First-principles data

compound; symmetry; system; method; surface formation energy [J/m²]
hexagonal Hg(11-20) slab; P63/mmc; 6.5 Å thin film; DFT-PBEsol; 0.29